Calculated properties

## BaV2WO6 (#38), (100) surface
r2SCAN meta-GGA results
surface energy: 1.09 J/m²

## Cs2La2AsS2 (R-3m)
optB86b-vdW results
density: 4.31 g/cm³
energy above competing phases: 43 meV/atom
states at Fermi level: 0.34 per eV per atom

## Sn2Nb5O12 (#2)
r2SCAN meta-GGA results
volume: 14.3 Å³ per atom

## K2As3 (#70)
r2SCAN meta-GGA results
shear modulus: 9 GPa
Young's modulus: 22 GPa

## Mg2CoNi3 (P63/mmc), (10-12) surface
r2SCAN meta-GGA results
surface energy: 1.75 J/m²

## TaWMoAl (Pmmm), (012) surface
r2SCAN meta-GGA results
surface energy: 3.00 J/m²

## ZnAlVO5 (#58)
r2SCAN meta-GGA results
theoretical band gap: 2.36 eV

## TmV17B36 (#191)
DFT (PBEsol) results
density: 5.60 g/cm³
energy above competing phases: 3 meV/atom
states at Fermi level: 0.38 per eV per atom

## Fe3Sb (#194), elements: metals
r2SCAN meta-GGA results
energy of the cheapest swap of two unlike atoms: 2.49 eV

## Co2GaB2 (Immm)
r2SCAN meta-GGA results
remark: the magnetic order is undecided
largest atomic moment: 0.32 μB
magnetisation: 0.00 T
size of the spin polarisation at Fermi level: 0.00 %
lead of parallel spins over the best other order: -1 meV per magnetic atom

## Cs3RbLi3Te3 (#129)
r²SCAN+rVV10 results
mean surface energy of the equilibrium shape: 0.17 J/m²
share of the equilibrium shape on its main form of face: 60 %
flatness of the equilibrium shape: 2.95
elongation of the equilibrium shape: 1
formation energy of a 5 nm particle: -1.036 eV per atom

## W4Pt2C3 (#194), (0001) surface
r2SCAN meta-GGA results
work function: 4.91 eV